| formula | system | theory | remark | result |
|---|---|---|---|---|
| the gas-phase ion-pair formation e⁻ + WOCl4(NCMe) → WCl4(NCMe)⁺ + O⁻ + e⁻ | NCMe: acetonitrile | B2GP-PLYP-D3(BJ)//ωB97X-D3(BJ) | not checked against measurements | reaction threshold energy from thermochemistry at 0 K 11.95 eV |
| gas-phase reaction InF(OH)2 → In(OH)2 + F | - | r2SCAN-D4//PBE0-D3(BJ) | not checked against measurements | bond dissociation enthalpy, ΔH_298 437.6 kJ/mol |
| reaction AlH(acac)* → Al(acac)* + H* on Ni(111) | acac: acetylacetonate | rev-vdW-DF2 | - | Al-H bond length in the transition state (breaking bond) 2.09 Å; ν_imag of the transition state (magnitude, slab frozen) 426 cm^-1; net Bader charge of the adsorbate at the transition state 0.90 e |
| gas-phase dissociative electron attachment e⁻ + C2H3F → CHF=CH + H⁻ | parent molecule: fluoroethylene | CCSD(T)//ωB97X-D3(BJ) | not checked against measurements | reaction threshold energy from thermochemistry at 0 K 4.18 eV |
| gaseous ZrCpCl | name: chloro(cyclopentadienyl)zirconium | ωB97M-V//ωB97X-D3(BJ) | a ground state's spin is unsure | Zr 4d component of the MO hosting the attached electron after geometry relaxation of the anion 85 %; C 2p component of the MO hosting the attached electron after geometry relaxation of the anion 13 %; excess-electron orbital RMS radius (optimised anion) 1.7 Å |
| added Au atom in a-As2Se3 | q = -1, midgap Fermi level, mean over the most stable site in each supercell | DD-PBE0 on r2SCAN geometries | not checked against measurements; a learned potential made the glass; the guest binds to a flaw of the glass in some cells | E_sol vs. isolated Au atom -2.87 eV |
| aluminum-doped HfO2 in the polar Pca2_1 phase, Al on 12.5% of cation sites with compensating V_O on 3.12% of O sites | 0 GPa, Hf28Al4O62 quasirandom supercell, single configuration | LDA | not checked against measurements; a more distorted form of the stress-free polar phase is lower | ⟨ε∞⟩ 4.91 |
| ligand exchange reaction [Fe(H2O)6]³⁺ + C2H3O2⁻ → [Fe(C2H3O2)(H2O)5]²⁺ + H2O in water | ligand, in any protonation state: acetate | LC-ωPBE-D3(BJ)/SMD//B3LYP-D4 with no outer waters | the same calculation in ωB97M-V/SMD missed its lab check; the method's mean absolute error on like measurements is 8.8 log units | log10 K_assoc at T = 25 °C 15.8 |